DFT results

Within DFT (PBE), trigonal CuInO2 (P3m1, trigonal) (-2.25% biaxial strain in the (0001) plane, other dimensions held) (remark: doubtful) is found to have an E_strain of 11.17 meV/atom.
Within MACE-MPA-0 (machine-learned potential), rhombohedral Sr2LaRuO6 (R-3, rhombohedral) (+3% biaxial strain in the (11-20) plane, other dimensions held) is found to have an E_strain of 19.83 meV/atom and a ⟨σ∥⟩ (tension positive) of 6.520 GPa.
Within SevenNet-l3i5+D3(BJ) (machine-learned potential), Sc4AlN5 (I4/mmm) (+2% uniaxial strain along [100]) is found to have an E_strain of 4.748 meV/atom and a stress along the uniaxial loading direction (positive for tension) of 7.020 GPa.
Within GFN1-xTB (tight binding), Ni6GeSi5 (Pmm2) (-2.4% biaxial strain in the (001) plane) (remark: doubtful: it relaxed to a cell whose proportions differ from the given one's by over 8%) is found to have an E_strain of 5.600 meV/atom and a ⟨σ∥⟩ (tension positive) of -3.143 GPa.
Within PET-MAD-S 1.6 (machine-learned potential), monoclinic HfTa2Nb4N7 (Cm, monoclinic) (+1% biaxial strain in the (001) plane) is found to have an E_strain of 3.110 meV/atom and a ⟨σ∥⟩ (tension positive) of 4.498 GPa.
Within MACE-MPA-0+D3(BJ) (machine-learned potential), monoclinic La2ScInO6 (P2_1/c, monoclinic) (+1.12% shear strain between [010] and [001]) is found to have an E_strain of 0.380 meV/atom and a shear stress of 0.793 GPa.
Within PET-OMat-S (machine-learned potential), rhombohedral MnO (R-3m, rhombohedral) (-0.5% biaxial strain in the (0001) plane) (remark: doubtful) is found to have an E_strain of 0.441 meV/atom and a ⟨σ∥⟩ (tension positive) of -1.260 GPa.
In2Ga3AlN6 (Cm) (-1.5% biaxial strain in the (001) plane) was studied in SevenNet-l3i5 (machine-learned potential), where its E_strain equals 4.930 meV/atom and its ⟨σ∥⟩ (tension positive) equals -4.142 GPa.
trigonal Se (P3221) (-2.4% biaxial strain in the (10-10) plane) was studied in vdW-DF-cx, where its E_strain equals 6.094 meV/atom and its ⟨σ∥⟩ (tension positive) equals -1.610 GPa.
Within MACE-MPA-0 (machine-learned potential), rhombohedral ordered Hg0.2Zn0.8S (R3m, rhombohedral) (+0.5% uniaxial strain along [1-100]) is found to have an E_strain of 0.119 meV/atom and a stress along the uniaxial loading direction (positive for tension) of 0.356 GPa.
rhombohedral ordered PbS0.25Se0.75 (R-3m, rhombohedral) (+2% uniaxial strain along [11-20], other dimensions held) was studied in SevenNet-0 (machine-learned potential), where its E_strain equals 2.405 meV/atom and its stress along the uniaxial loading direction (positive for tension) equals 1.282 GPa.
Within MACE-MPA-0 (machine-learned potential), trigonal In2B5AlN8 (P3m1, trigonal) (+1% biaxial strain in the (0001) plane) is found to have an E_strain of 1.795 meV/atom and a ⟨σ∥⟩ (tension positive) of 3.396 GPa.
orthorhombic Ba2ZnAsBi (Ima2, orthorhombic) (+0.8% uniaxial strain along [100]) was studied in MACE-MPA-0 (machine-learned potential), where its E_strain equals 0.364 meV/atom and its stress along the uniaxial loading direction (positive for tension) equals 0.413 GPa.
ZrN (P63/mmc) (+0.5% uniaxial strain along [0001]) was studied in SevenNet-l3i5 (machine-learned potential), where its E_strain equals 0.366 meV/atom and its stress along the uniaxial loading direction (positive for tension) equals 1.921 GPa.
Within DFT (PBEsol), monoclinic Y6ScGaN8 (P2/m, monoclinic) (+2.4% biaxial strain in the (001) plane) is found to have an E_strain of 17.50 meV/atom and a ⟨σ∥⟩ (tension positive) of 8.505 GPa.
trigonal LiAu2 (P-3m1, trigonal) (+3.6% biaxial strain in the (0001) plane) was studied in DFT (PBE) (remark: doubtful), where its E_strain equals 28.82 meV/atom.
hexagonal Li3P (P6_3/mmc, hexagonal) (+0.5% biaxial strain in the (11-20) plane) was studied in MACE-MPA-0+D3(BJ) (machine-learned potential), where its E_strain equals 0.250 meV/atom and its ⟨σ∥⟩ (tension positive) equals 0.570 GPa.
rhombohedral BaPb3 (R-3m, rhombohedral) (-2.25% biaxial strain in the (0001) plane) was studied in DFT (PBEsol) (remark: doubtful), where its E_strain equals 7.150 meV/atom.
monoclinic Mg2GeSiN4 (Pc, monoclinic) (+1.5% uniaxial strain along [010], other dimensions held) was studied in PET-OMat-S (machine-learned potential), where its E_strain equals 2.132 meV/atom and its stress along the uniaxial loading direction (positive for tension) equals 4.045 GPa.
Within MACE-MPA-0 (machine-learned potential), rhombohedral MgNiFe4O8 (R3m, rhombohedral) (-1.6% biaxial strain in the (0001) plane) (remark: not the ground state) is found to have an E_strain of 5.446 meV/atom and a ⟨σ∥⟩ (tension positive) of -4.870 GPa.
FeZn13 (C2/m) (+0.5% biaxial strain in the (001) plane) was studied in DFT (PBEsol) (remark: doubtful), where its E_strain equals 0.355 meV/atom.
trigonal ordered Ga0.75Al0.25N (P3m1, trigonal) (-1.6% uniaxial strain along [0001]) was studied in PET-OMAD-S (machine-learned potential), where its E_strain equals 3.069 meV/atom and its stress along the uniaxial loading direction (positive for tension) equals -5.414 GPa.
zinc-blende AlAs (F-43m, cubic) (-0.5% biaxial strain in the (001) plane) was studied in CHGNet 0.3.0 (machine-learned potential), where its E_strain equals 0.092 meV/atom and its ⟨σ∥⟩ (tension positive) equals -0.144 GPa.
RuCu3Al8 (C222) (+1% biaxial strain in the (010) plane) was studied in DFT-LDA (remark: doubtful), where its E_strain equals 1.499 meV/atom.